DFT results

We ran OFR2 on ZnZr4In5 (P4/mmm, #123) and found that its density of states within about 0.2 eV of the Fermi level is 0.587 states/eV per atom.
When ZrPt6Al (P4/mmm, #123) is calculated with DFT (PBEsol), the density of states within about 0.2 eV of the Fermi level is 0.500 states/eV per atom, the shear modulus (Hill average) is 100.2 GPa, the Young's modulus (Hill average) is 265.1 GPa, the elastic constant C11 is 345.2 GPa, the elastic constant C12 is 199.7 GPa and the elastic constant C13 is 202.0 GPa.
We ran DFT (PBEsol) on NbWGe (P4/nmm, #129) (in the ZrWGe lattice) and found that its density of states within about 0.2 eV of the Fermi level is 0.694 states/eV per atom.
When Ni3Ga (I4/mmm) is calculated with SCAN, the density of states within about 0.2 eV of the Fermi level is 1.311 states/eV per atom and the mean Fermi velocity is 1.822 10⁵ m/s.
When Cu2ZnPbSe3Te (Cm, #8) is calculated with MVS, the density of states within about 0.2 eV of the Fermi level is 0.188 states/eV per atom.
We ran r2SCAN meta-GGA on SrCo3 (R-3m, #166) (in the SrCu3 lattice) and found that its density of states within about 0.2 eV of the Fermi level is 0.514 states/eV per atom, its mean Fermi velocity is 4.964 10⁵ m/s, its spin polarisation near the Fermi level is -39.24 % and its largest spin moment on one atom is 1.860 μB.
When hcp Ti is calculated with WC, the density of states within about 0.2 eV of the Fermi level is 1.127 states/eV per atom and the mean Fermi velocity is 2.495 10⁵ m/s.
When GdPd2In3 (P6/mmm, #191) is calculated with WC, the density of states within about 0.2 eV of the Fermi level is 0.625 states/eV per atom, the spin polarisation near the Fermi level is -32.76 % and the largest spin moment on one atom is 6.949 μB.
When Ni4SiGe3 (Pm, #6) is calculated with DFT-LDA, the density of states within about 0.2 eV of the Fermi level is 0.261 states/eV per atom.
When Cd4SSe2Te (P4/mmm) is calculated with LAK, the density of states within about 0.2 eV of the Fermi level is 0.070 states/eV per atom.
When MgYAg2 (P6_3/mmc, #194) (in the MgYCu2 lattice) is calculated with r2SCAN meta-GGA, the density of states within about 0.2 eV of the Fermi level is 0.631 states/eV per atom.
When AuCu2InSn4 (P-3m1, #164) is calculated with AM05, the density of states within about 0.2 eV of the Fermi level is 0.440 states/eV per atom.
We ran optPBE-vdW on Sc5Rh4Cu (P4/mmm) and found that its density of states within about 0.2 eV of the Fermi level is 0.455 states/eV per atom.
When BaSbAs2 (C2/m) (at 2 GPa) is calculated with WC, the density of states within about 0.2 eV of the Fermi level is 0.117 states/eV per atom.
We ran DFT (PBEsol) on V3Ga (P6_3/mmc, #194) (remark: doubtful: the average over energy may be far from the value at the Fermi level itself, and can even change the other way) and found that its density of states within about 0.2 eV of the Fermi level is 1.633 states/eV per atom.
When VPd6In (P4/mmm) (at 5 GPa) is calculated with r2SCAN+D3(BJ), the density of states within about 0.2 eV of the Fermi level is 0.585 states/eV per atom, the spin polarisation near the Fermi level is 40.51 % and the largest spin moment on one atom is 1.383 μB.
We ran DFT-LDA on SrTiSb (I4/mmm, #139) and found that its density of states within about 0.2 eV of the Fermi level is 1.136 states/eV per atom.
We ran DFT-LDA on Ti5Pd (P4/mmm, #123) (ε = +1.6% along [001], all other strain components zero) and found that its density of states within about 0.2 eV of the Fermi level is 1.303 states/eV per atom.
We ran OFR2 on oP10-FeB4 (+1% strain applied along the [010] axis) and found that its density of states within about 0.2 eV of the Fermi level is 0.368 states/eV per atom, its energy relative to the unstrained cell is 1.442 meV/atom and its uniaxial stress, positive in tension is 6.750 GPa.
When Mn2Co3NiAu2N (Fmm2, #42) (biaxially strained by -2.25% in the (001) plane, cell otherwise fixed) is calculated with DFT (PBEsol), the density of states within about 0.2 eV of the Fermi level is 0.714 states/eV per atom, the spin polarisation near the Fermi level is -21.16 %, the largest spin moment on one atom is 2.570 μB, the energy relative to the unstrained cell is 18.34 meV/atom and the mean in-plane stress, positive in tension is -11.97 GPa.
We ran DFT (PBEsol) on Ga3BNAs3 (Cm, #8) and found that its density of states within about 0.2 eV of the Fermi level is 0.113 states/eV per atom.
We ran r2SCAN+SOC on CoPt5 (P4/mmm, #123) and found that its density of states within about 0.2 eV of the Fermi level is 1.177 states/eV per atom, its largest spin moment on one atom is 2.165 μB and its largest orbital moment on one atom, in size is 0.066 μB.
We ran HSE06 hybrid DFT on Ru3NiAl4 (Cmmm) and found that its density of states within about 0.2 eV of the Fermi level is 0.274 states/eV per atom.
We ran r2SCAN+rVV10 on ZrMoSe2Te2 (P-3m1, #164) (remark: doubtful) and found that its density of states within about 0.2 eV of the Fermi level is 0.499 states/eV per atom.